Simulation summary

DFT-r2SCAN gives PtNiGe$_{2}$Si$_{2}$ (R$\bar{3}$m) a N(E) within ~0.2 eV of E$_{F}$ of 0.312 states/eV per atom.
AM05+SOC gives BaGa$_{3}$Al (I4mm) a N(E) within ~0.2 eV of E$_{F}$ of 0.305 states/eV per atom.